Simulation summary

A Ga_Si center in a sheet of InSiTe3 (1 out of 6) was studied in r²SCAN+rVV10, where its WF equals 5.6 eV.
Within DFT (r2SCAN), a (110) film of MgCa2Ba (≈12-Å-thick layer with the outermost Ca substituted by La, indices in the ordered crystal's lattice basis) is found to have a WF of 2.7 eV.
Within DFT-PBEsol, LaCaS2(110) surface [No. 123] (thickness t = 8.6 Å) (remark: doubtful) is found to have a WF of 2.2 eV.
The (11-20) surface of Zr4GaPN2 [P-6m2] (5.0 Å film) was studied in DFT (LDA), where its WF equals 3.8 eV.
The (11-20) surface of Nb2CN [P63/mmc] (6.2 Å film) was studied in hybrid DFT (HSE06), where its WF equals 3.7 eV.
Within DFT (r2SCAN), the (100) surface of GdPt2Si2 [P4/nmm] (8.3 Å film) is found to have a WF of 4.3 eV.
Within EV93, Au8Ge(110) surface [No. 139] (thickness t = 18.5 Å) is found to have a WF of 4.2 eV.
Within hybrid DFT (HSE06), ordered Zr0.5Ti0.5Pd(110) surface [No. 123] (thickness t = 13.0 Å) is found to have a WF of 3.8 eV.
CuIr2Nb(100) surface [No. 139] (thickness t = 3.9 Å) was studied in vdW-DF3-opt1, where its WF equals 5.2 eV.
Within hybrid DFT (HSE06), AlW2(11-20) surface [No. 164] (thickness t = 11.1 Å) is found to have a WF of 5.0 eV.
Ru3Nb(0001) surface [No. 194] (thickness t = 8.7 Å) was studied in hybrid DFT (HSE06) (remark: doubtful: the k-mesh, or the interpolation on it, may be too coarse), where its WF equals 4.4 eV.
Within DFT (r2SCAN), a (110) film of Zn2PdNb (≈8-Å-thick layer with the outermost Nb substituted by Ti, indices in the ordered crystal's lattice basis) (remark: doubtful) is found to have a WF of 4.2 eV.
Within TASK, the (001) surface of Ba2GaSe [Cmcm] (9.1 Å film) is found to have a WF of 1.3 eV.
RhLa2Se(11-20) surface [No. 166] (thickness t = 6.2 Å) was studied in r²SCAN+SOC, where its WF equals 3.0 eV.
Within DFT (LDA), the (110) surface of PdNiIn2 [Fm-3m] (6.8 Å film) is found to have a WF of 4.6 eV.
SnSi3CGe3(010) surface [No. 38] (thickness t = 16.5 Å) was studied in hybrid DFT (HSE06), where its WF equals 4.7 eV.
Ga3Cs2(101) surface [No. 139] (thickness t = 11.6 Å) was studied in BEEF-vdW, where its WF equals 1.9 eV.
The (10-10) surface of W5Mo3 [R32] (6.1 Å film) was studied in HISS, where its WF equals 4.5 eV.
Ir2Fe(100) surface [No. 12] (thickness t = 9.3 Å) was studied in hybrid DFT (HSE06) (remark: not the ground state), where its WF equals 4.8 eV.
Within DFT (LDA), CoPTe(100) surface [No. 31] (thickness t = 9.0 Å) is found to have a WF of 4.9 eV.
Within DFT (LDA), Al5Ir4Ta(101) surface [No. 123] (thickness t = 8.7 Å) is found to have a WF of 4.5 eV.
A (0001) film of Co (about 15 Å thick, with Ni for the outermost Co) was studied in DFT (r2SCAN), where its WF equals 5.0 eV.
A sheet of HfSbSe4 [No. 12] (1 monolayer) was studied in optB88-vdW (remark: doubtful), where its WF equals 6.1 eV.
Within DFT-PBEsol, a (001) film of AlCuV (around 8 angstroms thick, outermost copper swapped out for gold) is found to have a WF of 5.0 eV.
Sn6Au2Mn(001) surface [No. 71] (thickness t = 7.1 Å) was studied in optB88-vdW, where its WF equals 4.6 eV.
Within DFT (LDA), a (001) film of Ni4Pt5 (approx. thickness: 8 Å, orientation: {210} (parent cubic basis), substitution: Cu for outermost Ni) is found to have a WF of 5.1 eV.
Within DFT (LDA), the (10-10) surface of Sc6Sn2Si [P-62m] (19.9 Å film) is found to have a WF of 3.8 eV.
A sheet of Sn2Se3Te [Pmn21] (1 layer) was studied in rVV10 (remark: doubtful), where its WF equals 5.4 eV.
Within DFT (r2SCAN), the (110) surface of V2MoCr [P4/mmm] (6.3 Å film) is found to have a WF of 4.8 eV.
Within DFT (r2SCAN), the (100) surface of FeSb2O6 [P42/mnm] (9.4 Å film) is found to have a WF of 5.8 eV.
Within DFT-PBEsol, L21 InAu2Pr(110) surface (thickness t = 5.0 Å) is found to have a WF of 3.4 eV.
The (100) surface of Zr2In [C2/m] (11.5 Å film) was studied in hybrid DFT (HSE06), where its WF equals 4.5 eV.